{"formula": "third transition state in the aqueous cleavage of the Nb-N bond of NbO(OH)2-NHNbO(OH)2 (a cluster model of the oxidised surface of a nitride of Nb) by H3PO4", "case": "3 further explicit waters, etchant at 1 mol/L, a path on which the metal first binds the new group; at this point: Nb-N breaks", "xc": "ωB97M-V/SMD//B3LYP-D4", "Wiberg bond order between the central Nb and the leaving N": 0.08, "intrinsic atomic orbital partial charge on the central niobium atom [e]": 1.84, "intrinsic atomic orbital (IAO) charge of the departing nitrogen [e]": -0.91}